DFT results

Crystal & System & Method & Remark & Electric quadrupole coupling constant C_Q of the O-17 nucleus [MHz] & Asymmetry parameter η of the electric field gradient tensor \\
\hline
a-InGaO (In:Ga = 1:2) & O atom (bonded to 1 In and 2 Ga; 2.87 Å from the defect) at an O vacancy (charge 0; the missing O was bonded to 3 Ga; nearest metals Ga at 1.5 Å, Ga at 1.5 Å, Ga at 2.4 Å, Ga at 3.0 Å and Ga at 3.0 Å) & DFT (r2SCAN) & such values missed their lab check; a learned potential made the glass & 5.07 & 0.79 \\